r2SCAN + spin-orbit coupling gives Ca4ZrTi3Si4O20 (P-1) an energy separation of the spin-split valence bands of 0.00 meV, a k-linear spin-splitting coefficient of the valence band of 0.00 eV Å, a spin splitting ΔCB of 0.00 meV and a spin-splitting strength α in the conduction band of 0.00 eV Å. r2SCAN + spin-orbit coupling gives GeHSe (Immm) an energy separation of the spin-split valence bands of 0.00 meV, a k-linear spin-splitting coefficient of the valence band of 0.00 eV Å, a spin splitting ΔCB of 0.00 meV and a spin-splitting strength α in the conduction band of 0.00 eV Å. r2SCAN + spin-orbit coupling gives KSc(CO3)2 (R-3) an energy separation of the spin-split valence bands of 0.00 meV, a k-linear spin-splitting coefficient of the valence band of 0.00 eV Å, a spin splitting ΔCB of 0.00 meV and a spin-splitting strength α in the conduction band of 0.00 eV Å. r2SCAN + spin-orbit coupling predicts that RbSrAs (P4/nmm) has an energy separation of the spin-split valence bands of 0.00 meV, a k-linear spin-splitting coefficient of the valence band of 0.00 eV Å, a spin splitting ΔCB of 0.00 meV and a spin-splitting strength α in the conduction band of 0.00 eV Å. r2SCAN + spin-orbit coupling gives sodium aluminum molybdate (P-3m1) an energy separation of the spin-split valence bands of 0.00 meV, a k-linear spin-splitting coefficient of the valence band of 0.00 eV Å, a spin splitting ΔCB of 0.00 meV and a spin-splitting strength α in the conduction band of 0.00 eV Å. r2SCAN + spin-orbit coupling predicts that calcium-ferrite-type CaGa2O4 has an energy separation of the spin-split valence bands of 0.00 meV, a k-linear spin-splitting coefficient of the valence band of 0.00 eV Å, a spin splitting ΔCB of 0.00 meV and a spin-splitting strength α in the conduction band of 0.00 eV Å. r2SCAN + spin-orbit coupling gives sodium hydrogen sulfide (P21/m) an energy separation of the spin-split valence bands of 0.00 meV, a k-linear spin-splitting coefficient of the valence band of 0.00 eV Å, a spin splitting ΔCB of 0.00 meV and a spin-splitting strength α in the conduction band of 0.00 eV Å. r2SCAN + spin-orbit coupling predicts that CoSc7Br12 (R-3) has an energy separation of the spin-split valence bands of 0.00 meV, a k-linear spin-splitting coefficient of the valence band of 0.00 eV Å, a spin splitting ΔCB of 0.00 meV and a spin-splitting strength α in the conduction band of 0.00 eV Å. r2SCAN + spin-orbit coupling predicts that In2Nb3Cl9 (C2/m) has an energy separation of the spin-split valence bands of 0.00 meV, a k-linear spin-splitting coefficient of the valence band of 0.00 eV Å, a spin splitting ΔCB of 0.00 meV and a spin-splitting strength α in the conduction band of 0.00 eV Å. r2SCAN + spin-orbit coupling gives Nb3SI4Br3 (P3m1) an energy separation of the spin-split valence bands of 4 meV and a spin splitting ΔCB of 8 meV. r2SCAN + spin-orbit coupling gives Pb3As2Te2S4 (R-3m) an energy separation of the spin-split valence bands of 0.00 meV, a k-linear spin-splitting coefficient of the valence band of 0.00 eV Å, a spin splitting ΔCB of 0.00 meV and a spin-splitting strength α in the conduction band of 0.00 eV Å. r2SCAN + spin-orbit coupling predicts that Cs5AgSb2 (R-3m) has an energy separation of the spin-split valence bands of 0.00 meV, a k-linear spin-splitting coefficient of the valence band of 0.00 eV Å, a spin splitting ΔCB of 0.00 meV and a spin-splitting strength α in the conduction band of 0.00 eV Å. r2SCAN + spin-orbit coupling gives CaSbO2Cl (Cmcm) an energy separation of the spin-split valence bands of 0.00 meV, a k-linear spin-splitting coefficient of the valence band of 0.00 eV Å, a spin splitting ΔCB of 0.00 meV and a spin-splitting strength α in the conduction band of 0.00 eV Å. r2SCAN + spin-orbit coupling predicts that C9H13ClN2O2 (P-1) has an energy separation of the spin-split valence bands of 0.00 meV, a k-linear spin-splitting coefficient of the valence band of 0.00 eV Å, a spin splitting ΔCB of 0.00 meV and a spin-splitting strength α in the conduction band of 0.00 eV Å. r2SCAN + spin-orbit coupling gives C7H6ClFN2S (P-1) an energy separation of the spin-split valence bands of 0.00 meV, a k-linear spin-splitting coefficient of the valence band of 0.00 eV Å, a spin splitting ΔCB of 0.00 meV and a spin-splitting strength α in the conduction band of 0.00 eV Å. r2SCAN + spin-orbit coupling predicts that Li3RhH6 (Pnma) has an energy separation of the spin-split valence bands of 0.00 meV, a k-linear spin-splitting coefficient of the valence band of 0.00 eV Å, a spin splitting ΔCB of 0.00 meV and a spin-splitting strength α in the conduction band of 0.00 eV Å. r2SCAN + spin-orbit coupling predicts that C3H6NO5PZn (P21/c) has an energy separation of the spin-split valence bands of 0.00 meV, a k-linear spin-splitting coefficient of the valence band of 0.00 eV Å, a spin splitting ΔCB of 0.00 meV and a spin-splitting strength α in the conduction band of 0.00 eV Å. r2SCAN + spin-orbit coupling gives KSrSb (P4/nmm) an energy separation of the spin-split valence bands of 0.00 meV, a k-linear spin-splitting coefficient of the valence band of 0.00 eV Å, a spin splitting ΔCB of 0.00 meV and a spin-splitting strength α in the conduction band of 0.00 eV Å. r2SCAN + spin-orbit coupling predicts that BaAgNbS4 (P21/m) has an energy separation of the spin-split valence bands of 0.00 meV, a k-linear spin-splitting coefficient of the valence band of 0.00 eV Å, a spin splitting ΔCB of 0.00 meV and a spin-splitting strength α in the conduction band of 0.00 eV Å. r2SCAN + spin-orbit coupling predicts that TiGeF6 (Fm-3m) has an energy separation of the spin-split valence bands of 0.00 meV, a k-linear spin-splitting coefficient of the valence band of 0.00 eV Å, a spin splitting ΔCB of 0.00 meV and a spin-splitting strength α in the conduction band of 0.00 eV Å. r2SCAN + spin-orbit coupling gives C13H13NOS (Pc) an energy separation of the spin-split valence bands of 0.00 meV and a spin splitting ΔCB of 0.00 meV. r2SCAN + spin-orbit coupling predicts that Cs4Rb2Zn2O5 (C2/m) has an energy separation of the spin-split valence bands of 0.00 meV, a k-linear spin-splitting coefficient of the valence band of 0.00 eV Å, a spin splitting ΔCB of 0.00 meV and a spin-splitting strength α in the conduction band of 0.00 eV Å. r2SCAN + spin-orbit coupling gives AcGaSe2 (P21/m) an energy separation of the spin-split valence bands of 0.00 meV, a k-linear spin-splitting coefficient of the valence band of 0.00 eV Å, a spin splitting ΔCB of 0.00 meV and a spin-splitting strength α in the conduction band of 0.00 eV Å. r2SCAN + spin-orbit coupling predicts that RbBS2 (R-3c) has an energy separation of the spin-split valence bands of 0.00 meV, a k-linear spin-splitting coefficient of the valence band of 0.00 eV Å, a spin splitting ΔCB of 0.00 meV and a spin-splitting strength α in the conduction band of 0.00 eV Å.